Simulation summary

monoclinic LaLuS3 (100) surface (P2_1/m, monoclinic), film 20.6 angstroms in thickness | PBE | ionization potential (IP): 5.58 eV
Ca4P2O (I4/mmm), (100) surface, 4.5 Å film | PBE | ionization potential (IP): 3.09 eV
polar orthorhombic zirconium oxide (010) surface, film 5.1 angstroms in thickness | r²SCAN | ionization potential (IP): 7.52 eV
rhombohedral ordered Sc0.5Al0.5N (11-20) surface (R-3m, rhombohedral), film 9.1 angstroms in thickness | PBEsol | ionization potential (IP): 3.80 eV
4H-carborundum (10-10) surface (P6_3mc, hexagonal), 10.7 Å layer with hydrogen surface passivation | PBEsol | ionization potential (IP): 4.96 eV
rhombohedral ordered InSe0.5S0.5 (R3m, rhombohedral), sheet, 1L nanosheet | optB88-vdW (remark: doubtful) | ionization potential (IP): 6.62 eV
monoclinic WMo2S4Se2 (Cm, monoclinic), sheet, 1L nanosheet | HSE06@PBE | ionization potential (IP): 5.75 eV
ScGaN2 (P3m1), (11-20) surface, 10.1 Å film | r²SCAN | ionization potential (IP): 4.46 eV
rhombohedral Al2NP (11-20) surface (R3m, rhombohedral), film 5.2 angstroms in thickness | HSE06 | ionization potential (IP): 5.74 eV
GeBiGaSe4, sheet | PBE | ionization potential (IP): 5.33 eV
R-niobia (100) surface (C2/m, monoclinic), film 12.9 angstroms in thickness | PBEsol | ionization potential (IP): 5.84 eV [expt.: Nb2O5 (phase not stated): ionisation energy = 7.79 eV]
ilmenite-type cadmium metastannate (0001) surface, film 20.0 angstroms in thickness | PBEsol | ionization potential (IP): 6.41 eV
zinc-blende aluminium arsenide (110) surface, film 10.1 angstroms in thickness | PBE | ionization potential (IP): 5.31 eV [expt.: AlAs (F-43m): ionisation energy = 6 eV]
AgCl (P63mc), (10-10) surface, 3.6 Å film | HSE06@PBE | ionization potential (IP): 6.64 eV [expt.: AgCl (Fm-3m): ionisation energy = 6 eV (photoemission threshold)]
M'-yttrium orthotantalate (010) surface, film 5.5 angstroms in thickness | PBEsol | ionization potential (IP): 7.68 eV
orthorhombic Ga2AlN3 (010) surface (Immm, orthorhombic), film 8.3 angstroms in thickness | PBEsol | ionization potential (IP): 4.59 eV
monoclinic lanthanum orthoborate (010) surface, film 5.1 angstroms in thickness | HSE06 | ionization potential (IP): 7.63 eV
YNbO4 (P21), (100) surface, 15.3 Å film | PBE | ionization potential (IP): 6.58 eV
tetragonal Y2Sc2InN5 (110) surface (I4mm, tetragonal), film 9.4 angstroms in thickness | PBE | ionization potential (IP): 3.16 eV
wurtzite magnesium telluride (10-10) surface, film 12.0 angstroms in thickness | PBE | ionization potential (IP): 5.81 eV
monoclinic magnesium metasilicate (MgSiO3) (C2/m, monoclinic), (100) surface plane, film 18.8 angstroms in thickness | PBE | ionization potential (IP): 7.71 eV
wurtzite boron nitride (10-10) surface, film 6.6 angstroms in thickness | PBE | ionization potential (IP): 5.74 eV
orthorhombic cadmium monoantimonide (CdSb) (Pbca, orthorhombic), (010) surface plane, film 4.1 angstroms in thickness | r²SCAN | ionization potential (IP): 4.65 eV
rhombohedral ordered Ca0.5Sr0.5F2 (11-20) surface (R-3m, rhombohedral), film 4.0 angstroms in thickness | PBEsol | ionization potential (IP): 7.14 eV
trigonal HfSSe (P3m1, trigonal), sheet, 2 monolayers | LDA (remark: doubtful) | ionization potential (IP): 5.73 eV
wurtzite CdS (P63mc), (11-20) surface, 6.3 Å film | PBE | ionization potential (IP): 6.09 eV [expt.: CdS (P63mc): ionisation energy = 7.21 eV]
rhombohedral ordered In0.5Ga0.5Se (R3m, rhombohedral), sheet, 1L nanosheet | PBEsol (remark: doubtful) | ionization potential (IP): 6.08 eV
potassium fluoride (KF), (110) film, t ≈ 11 Å, outermost K atoms replaced with Na | PBEsol | ionization potential (IP): 6.27 eV
gallium(II) selenide (GaSe), sheet | TPSS | ionization potential (IP): 5.88 eV
monoclinic ordered Mg0.25Zn0.75O (010) surface (Cm, monoclinic), film 8.1 angstroms in thickness | LDA | ionization potential (IP): 6.18 eV
alpha-CsCl (Pm-3m), (110) surface, 5.7 Å film | PBE | ionization potential (IP): 5.12 eV [expt.: CsCl (Pm-3m): ionisation energy = 7.71 eV (photoelectric threshold)]
hexagonal lithium cobaltate (LiCoO2) (P6_3mc, hexagonal), (11-20) surface plane, film 5.7 angstroms in thickness | revTPSS | ionization potential (IP): 4.68 eV